Calculated properties

## InGaZnO4 with an amorphous structure, O atom (bonded to 1 In, 2 Ga and 1 Zn; 2.68 Å from the defect) at an O vacancy holding two H (charge 0; as two H on metals; the missing O was bonded to 2 Ga and 1 Zn; nearest metals Ga at 1.9 Å, Zn at 2.1 Å, Ga at 2.5 Å, Ga at 3.1 Å and Zn at 3.4 Å)
HSE06 on r²SCAN geometries results
remark: such values missed their lab check; a learned potential made the glass
nuclear quadrupole coupling constant C_Q of ¹⁷O: 3.16 MHz